{"formula": "TaPt2 (001) surface", "sg": "No. 63", "case": "11.8 Å film", "xc": "r²SCAN", "electronic DOS in a window of about ±0.2 eV centered on the Fermi energy [states/eV per atom]": 0.465}
{"formula": "Au6Ag5In", "sg": "Immm", "case": "(001) surface, 12.2 Å film", "xc": "AM05", "remark": "doubtful", "electronic DOS in a window of about ±0.2 eV centered on the Fermi energy [states/eV per atom]": 0.320}
{"formula": "Pd4P (110) surface", "sg": "No. 88", "case": "3.6 Å film", "xc": "PBEsol", "electronic DOS in a window of about ±0.2 eV centered on the Fermi energy [states/eV per atom]": 0.592}
{"formula": "LaGa4Al", "sg": "Cmcm", "case": "(110) surface, 4.3 Å film", "xc": "r2SCAN+SOC", "electronic DOS in a window of about ±0.2 eV centered on the Fermi energy [states/eV per atom]": 0.436}
{"formula": "YPt2Ga", "sg": "P63/mmc", "case": "(11-20) surface, 10.8 Å film", "xc": "HSE06", "electronic DOS in a window of about ±0.2 eV centered on the Fermi energy [states/eV per atom]": 0.383}
{"formula": "PtAg5", "sg": "P-62m", "case": "(10-10) surface, 4.3 Å film", "xc": "HSE06", "electronic DOS in a window of about ±0.2 eV centered on the Fermi energy [states/eV per atom]": 0.269}
{"formula": "PdGaAl (100) surface", "sg": "No. 107", "case": "5.0 Å film", "xc": "HSE06", "electronic DOS in a window of about ±0.2 eV centered on the Fermi energy [states/eV per atom]": 0.303}
{"formula": "BaScAu (101) surface", "sg": "No. 129", "case": "12.1 Å film", "xc": "BEEF-vdW", "electronic DOS in a window of about ±0.2 eV centered on the Fermi energy [states/eV per atom]": 1.477}
{"formula": "ScZr8", "sg": "I4/mmm", "case": "(001) surface, 8.8 Å film", "xc": "HSE06", "electronic DOS in a window of about ±0.2 eV centered on the Fermi energy [states/eV per atom]": 1.394}
{"formula": "Mg3ZnIn", "sg": "No. 12", "xc": "PBEsol", "remark": "doubtful", "electronic DOS in a window of about ±0.2 eV centered on the Fermi energy [states/eV per atom]": 0.344}
{"formula": "TaPd3", "sg": "No. 59", "xc": "rev-vdW-DF2", "electronic DOS in a window of about ±0.2 eV centered on the Fermi energy [states/eV per atom]": 0.523}
{"formula": "Ti2ZnGe3", "sg": "Amm2", "case": "(010) surface, 3.7 Å film", "xc": "AM05", "electronic DOS in a window of about ±0.2 eV centered on the Fermi energy [states/eV per atom]": 0.926}